Calculated properties

crystal & symmetry & functional & remark & result \\
\hline
AgPdAuO4 & Imma & DFT (r2SCAN) & - & stiffness matrix element C$_{11}$ 172 GPa; stiffness matrix element C$_{12}$ 72.1 GPa; stiffness matrix element C$_{13}$ 116 GPa; stiffness matrix element C$_{22}$ 183 GPa; stiffness matrix element C$_{23}$ 99.3 GPa; stiffness matrix element C$_{33}$ 192 GPa \\
C$_{18}$H$_{22}$N$_{4}$O$_{4}$ & P-1 & r2SCAN+rVV10 & - & stiffness matrix element C$_{45}$ -5.8 GPa; stiffness matrix element C$_{46}$ -17.4 GPa; stiffness matrix element C$_{56}$ 12.7 GPa \\
CaBe2Ge2-type PrNi$_{2}$As$_{2}$ & - & DFT (r2SCAN) & - & stiffness matrix element C$_{11}$ 197 GPa; stiffness matrix element C$_{12}$ 85.8 GPa; stiffness matrix element C$_{13}$ 94.8 GPa; stiffness matrix element C$_{33}$ 204 GPa; stiffness matrix element C$_{44}$ 72.3 GPa; stiffness matrix element C$_{66}$ 48.3 GPa \\
HfIrSn & P-62m & DFT (r2SCAN) & - & stiffness matrix element C$_{11}$ 283 GPa; stiffness matrix element C$_{12}$ 156 GPa; stiffness matrix element C$_{13}$ 131 GPa; stiffness matrix element C$_{33}$ 231 GPa; stiffness matrix element C$_{44}$ 86.4 GPa \\
Sr3Al4Si2 & C2/m & DFT (r2SCAN) & - & stiffness matrix element C$_{46}$ -7.0 GPa \\
BaRhNbO$_{6}$ & C2 & DFT (r2SCAN) & - & stiffness matrix element C$_{11}$ 98.2 GPa; stiffness matrix element C$_{12}$ 36.9 GPa; stiffness matrix element C$_{13}$ 56.9 GPa; stiffness matrix element C$_{22}$ 155 GPa; stiffness matrix element C$_{23}$ 85.6 GPa; stiffness matrix element C$_{33}$ 145 GPa \\
LaGaTeO$_{6}$ & P-31c & DFT (r2SCAN) & - & stiffness matrix element C$_{11}$ 263 GPa; stiffness matrix element C$_{12}$ 124 GPa; stiffness matrix element C$_{13}$ 94.2 GPa; stiffness matrix element C$_{33}$ 189 GPa; stiffness matrix element C$_{44}$ 60.6 GPa; stiffness matrix element C$_{15}$ 27.4 GPa \\
C16H20FeN14S2 & P-1 & r2SCAN+rVV10 & - & stiffness matrix element C$_{45}$ 4.4 GPa; stiffness matrix element C$_{46}$ -2.1 GPa; stiffness matrix element C$_{56}$ -0.9 GPa \\
LaAgGe2S6 & C2/c & DFT (r2SCAN) & elastically unstable & stiffness matrix element C$_{11}$ 70.4 GPa; stiffness matrix element C$_{12}$ 25.9 GPa; stiffness matrix element C$_{13}$ 29.6 GPa; stiffness matrix element C$_{22}$ 29.9 GPa; stiffness matrix element C$_{23}$ 23.1 GPa; stiffness matrix element C$_{33}$ 78.5 GPa \\
Ce$_{2}$H$_{2}$BrCl$_{3}$ & P3m1 & r2SCAN+rVV10 & - & stiffness matrix element C$_{11}$ 96.1 GPa; stiffness matrix element C$_{12}$ 22.7 GPa; stiffness matrix element C$_{13}$ 8.5 GPa; stiffness matrix element C$_{33}$ 25.8 GPa; stiffness matrix element C$_{44}$ 7.4 GPa; stiffness matrix element C$_{14}$ -0.1 GPa \\
ZrTa$_{2}$Rh & P4mm & DFT (r2SCAN) & - & stiffness matrix element C$_{11}$ 251 GPa; stiffness matrix element C$_{12}$ 191 GPa; stiffness matrix element C$_{13}$ 143 GPa; stiffness matrix element C$_{33}$ 238 GPa; stiffness matrix element C$_{44}$ 80.7 GPa; stiffness matrix element C$_{66}$ 79.2 GPa \\
YIr$_{3}$Si$_{2}$ & Imma & DFT (r2SCAN) & - & stiffness matrix element C$_{11}$ 432 GPa; stiffness matrix element C$_{12}$ 136 GPa; stiffness matrix element C$_{13}$ 147 GPa; stiffness matrix element C$_{22}$ 387 GPa; stiffness matrix element C$_{23}$ 108 GPa; stiffness matrix element C$_{33}$ 371 GPa \\